{"formula": "Ge3Si", "sg": "C2/m", "case": "+1.6% biaxial strain in the (100) plane", "xc": "GFN1-xTB (tight binding)", "strain energy per atom [meV per atom]": 5.338, "avg. in-plane stress (+ = tension) [GPa]": 2.193}
{"formula": "trigonal ordered Sn0.5Ge0.5TiO4", "sg": "#143", "case": "at 6 GPa", "xc": "GGA-PBEsol", "electron band mass [m_e]": 1.30}
{"formula": "Sc8InGaAl2N12", "sg": "P-1", "case": "-3% biaxial strain in the (001) plane", "xc": "PET-OMat-S (machine-learned potential)", "strain energy per atom [meV per atom]": 30.57, "avg. in-plane stress (+ = tension) [GPa]": -15.51}
{"formula": "hexagonal CsLaTi2Te6", "sg": "#187", "xc": "LDA", "remark": "doubtful: it includes the strain energy of another functional's geometry", "formation energy [eV/atom]": -0.9}